First-principles data

We ran rVV10 on InI (Cmcm) and found that its E_form is -0.5 eV per atom. Measurements on InI (Cmcm) find a formation enthalpy of -116.3 kJ/mol, or -0.6027 eV/atom (298 K).
When spinel ZnFe2O4 is calculated with PBE+D3 (remark: in its own antiferromagnetic order), the net magnetic moment μ is 0.0 μB per atom.
We ran DFT (r2SCAN) on K2Mg(CO3)2 (R-3m) and found that its cohesive energy is 5.29 eV per atom.
We ran r2SCAN+D4 on P-phase NaNbO3 (Pbcm) and found that its unit cell dimension a is 5.488 Å, its unit cell dimension b is 5.566 Å and its lattice parameter c is 15.422 Å. As measured, NaNbO3 (Pbcm) has a = 3.915 Å (perovskite, on the paper's own axes).